Relaxed structures from a DFT study of Al on Zr's site next to Ge on Zr's site in ZrO2 (P21/c)

They can include metastable forms, forms that only their symmetry keeps from distorting, and reference structures, such as a clean host or a free molecule. Many lattices were held, and may come from another functional. Learned potentials proposed many of the starting structures, and made any amorphous part.

A supercell with the defect (1 Al, 1 Ge, 96 O and 46 Zr atoms, net moment 1 μB), relaxed in HSE06:
144
Lattice="-4.2917 -10.4497 -5.2508 4.2917 -10.4497 5.2508 -11.1685 5.2249 5.2802" pbc="T T T"
Zr -3.363 -10.266 -3.698
O -4.931 -9.105 -2.756
O -4.499 -6.563 -2.471
O -4.518 -11.788 -2.402
O -2.589 -4.274 -1.873
O -2.607 -14.765 -1.841
O -7.762 -9.518 -1.842
O -2.594 -9.543 -1.823
Zr -6.078 -10.678 -1.476
Zr -6.048 -5.439 -1.503
Zr -3.804 -13.291 -1.066
Zr -3.808 -8.065 -1.093
Zr -8.971 -8.047 -1.091
O -2.098 -17.419 -0.796
O -7.282 -12.16 -0.756
O -2.087 -12.16 -0.76
O -12.479 -6.898 -0.753
O -7.261 -6.919 -0.771
O -2.105 -6.912 -0.76
O -0.274 -19.819 -0.189
O -0.236 -3.969 -0.166
O -5.364 -14.43 -0.107
O -0.212 -14.423 -0.123
O -10.539 -9.171 -0.123
O -5.361 -9.175 -0.112
O -0.205 -9.198 -0.111
O -10.543 -3.953 -0.103
O -5.348 -3.936 -0.134
O -10.103 -6.497 0.131
O -4.944 -11.732 0.179
O -4.931 -6.489 0.161
O -3.012 -3.51 0.745
O -3.027 -13.976 0.808
O -3.015 -8.753 0.793
O -8.192 -8.738 0.782
O -13.41 -3.521 0.791
O -8.204 -3.507 0.811
Zr -1.347 -18.063 1.129
Zr -6.528 -12.866 1.122
Zr -1.325 -12.843 1.119
Zr -11.669 -7.622 1.103
Zr -6.501 -7.604 1.125
Zr -1.316 -7.624 1.12
Zr -11.667 -2.389 1.111
Zr -6.508 -2.368 1.127
Zr -1.322 -2.385 1.182
Zr -4.249 -15.459 1.543
Zr 0.941 -15.431 1.501
Zr 0.984 -10.265 1.488
Zr -9.408 -10.226 1.528
Zr -4.24 -10.225 1.546
Zr -9.406 -5.007 1.544
Zr -4.236 -4.978 1.534
Zr 0.925 -4.99 1.503
Zr -4.253 0.212 1.547
O -2.542 -16.603 1.849
O -7.705 -11.373 1.846
O -7.693 -6.119 1.85
O -7.716 -0.874 1.847
O -2.516 -11.351 1.858
O -12.828 -6.133 1.9
O -2.535 -6.141 1.853
O -2.553 -0.921 1.896
O -5.813 -14.342 2.515
O -0.637 -14.324 2.505
O -10.979 -9.089 2.51
O -5.798 -9.102 2.513
O -0.506 -9.134 2.518
O -10.967 -3.852 2.525
O -5.799 -3.87 2.5
O -0.635 -3.893 2.51
O -5.814 1.355 2.503
O -5.377 -17.005 2.746
O -5.365 -11.794 2.783
O -0.165 -11.789 2.756
O -10.504 -11.697 2.789
O -10.499 -6.554 2.773
O -0.208 -6.591 2.767
O -5.367 -6.546 2.816
O -10.537 -1.281 2.781
O -5.379 -1.325 2.763
O 1.902 -9.692 3.329
O -3.473 -14.769 3.42
O -8.612 -14.746 3.415
O -8.63 -9.56 3.378
O -3.448 -9.518 3.412
O -8.653 -4.351 3.447
O -3.439 -4.286 3.382
O -8.691 0.944 3.426
Zr -6.956 -15.898 3.735
Zr -6.937 -10.684 3.735
Zr -1.767 -10.676 3.742
Zr -1.763 -5.462 3.73
Zr -6.974 -0.192 3.717
Zr -12.075 -10.671 3.757
Zr -12.057 -5.453 3.768
Zr -6.96 -5.495 3.792
Zr -12.102 -0.225 3.763
Zr -9.837 -13.292 4.129
Zr 0.51 -13.263 4.149
Zr -9.822 -8.088 4.147
Zr -4.684 -13.283 4.174
Zr 0.512 -8.082 4.159
Zr -4.702 -8.049 4.187
Zr -4.69 -2.856 4.163
Zr -9.832 -2.823 4.164
Zr -9.939 2.488 4.152
O -8.084 -7.052 4.431
O -8.145 -12.165 4.476
O -2.968 -12.153 4.477
O 2.267 -12.031 4.524
O -3.001 -6.891 4.504
O -8.144 -1.699 4.455
O -6.298 -9.176 5.119
O -1.07 -9.182 5.119
O -6.246 -4.004 5.117
O -10.963 -11.773 5.416
O -5.819 -11.71 5.403
O -0.628 -11.719 5.386
O -10.898 -6.515 5.412
O -0.611 -6.535 5.372
O -10.939 -1.287 5.417
O -5.804 -1.274 5.381
O -5.893 -6.613 5.543
O -10.872 3.824 5.62
O -8.983 -8.825 5.983
O -3.888 -8.774 6.009
O 1.282 -8.797 5.995
O -3.923 -3.572 6.028
O -9.034 -3.538 6.041
O -9.063 1.691 6.027
Al -7.382 -7.847 6.078
Zr -2.225 -7.603 6.362
Zr -7.348 -2.354 6.365
Zr -5.158 -10.151 6.802
O -8.449 -6.413 6.819
Zr -5.221 -5.021 6.82
O -8.571 -11.375 7.133
O -8.566 -0.907 7.122
O -3.49 -6.193 7.151
O -6.639 -8.821 7.633
O -6.569 -3.686 7.698
O -6.544 -6.184 8.336
Ge -7.881 -5.422 9.26
